DFT results

| Compound | Functional | d(ad–Ru), shortest, most stable site [angstrom] | h_ad at the global-minimum site (zero at the clean surface's outermost atom) [angstrom] | QTAIM (Bader) charge at the minimum-energy site [e] | Magnitude of the adatom's Hirshfeld magnetic moment (spin only) at the lowest-energy site [Bohr magnetons] |
|---|---|---|---|---|---|
| Y_1 on Ru(10-10) | PBEsol | 2.52 | 1.74 | 1.36 | 0.00 |